[PET-OMAD-S (machine-learned potential)] HfMoAs2 [No. 44]: Hill shear modulus = 85.66 GPa, Young's modulus (Voigt–Reuss–Hill average) = 217.9 GPa, ν (Hill average) = 0.272, longitudinal wave velocity of the polycrystalline aggregate = 5.191 km s⁻¹, speed of sound (shear waves, polycrystal) = 2.906 km s⁻¹, Debye temperature from elastic wave velocities = 371.9 K
[PBE] In2GaAlP4 [No. 25]: Hill shear modulus = 38.69 GPa, Young's modulus (Voigt–Reuss–Hill average) = 97.78 GPa, ν (Hill average) = 0.263, Vickers hardness (empirical model) = 5.843 GPa, longitudinal wave velocity of the polycrystalline aggregate = 5.502 km s⁻¹, speed of sound (shear waves, polycrystal) = 3.118 km s⁻¹
[SevenNet-l3i5 (machine-learned potential)] Ni3Ir [No. 221]: Hill shear modulus = 95.78 GPa, Young's modulus (Voigt–Reuss–Hill average) = 255.2 GPa, mixing enthalpy (reference states: Ir and Ni, both in space group Fm-3m) = 53.24 meV atom⁻¹, ν (Hill average) = 0.333, longitudinal wave velocity of the polycrystalline aggregate = 5.393 km s⁻¹, speed of sound (shear waves, polycrystal) = 2.701 km s⁻¹
[r2SCAN] Sc2ZnGeO6 [No. 146]: Hill shear modulus = 70.69 GPa, Young's modulus (Voigt–Reuss–Hill average) = 184.0 GPa, elastic constant C11 = 306.6 GPa, elastic constant C12 = 151.7 GPa
[PBE] LaYCl6 [No. 174]: Hill shear modulus = 17.10 GPa, Young's modulus (Voigt–Reuss–Hill average) = 44.04 GPa, ω_max(Γ) of the simulation cell = 253.0 cm-1, ν (Hill average) = 0.288, longitudinal wave velocity of the polycrystalline aggregate = 4.024 km s⁻¹, speed of sound (shear waves, polycrystal) = 2.197 km s⁻¹
[revPBE] cubic strontium stannate: Hill shear modulus = 88.08 GPa, Young's modulus (Voigt–Reuss–Hill average) = 214.8 GPa, elastic constant C11 = 262.7 GPa, elastic constant C12 = 60.07 GPa, elastic constant C44 = 80.21 GPa, ν (Hill average) = 0.220
[PET-MAD-S 1.6 (machine-learned potential)] Be6Te5S [No. 8]: Hill shear modulus = 42.90 GPa, Young's modulus (Voigt–Reuss–Hill average) = 104.2 GPa, ω_max(Γ) of the simulation cell = 530.2 cm-1, mixing enthalpy with respect to F-43m BeS and F-43m BeTe = 40.58 meV atom⁻¹, ν (Hill average) = 0.215, longitudinal wave velocity of the polycrystalline aggregate = 4.985 km s⁻¹
[PBEsol] Ga3BNP3 [No. 38] (remark: doubtful): Hill shear modulus = 75.57 GPa, Young's modulus (Voigt–Reuss–Hill average) = 186.3 GPa, ν (Hill average) = 0.233, Vickers hardness (empirical model) = 11.41 GPa, longitudinal wave velocity of the polycrystalline aggregate = 7.044 km s⁻¹, speed of sound (shear waves, polycrystal) = 4.156 km s⁻¹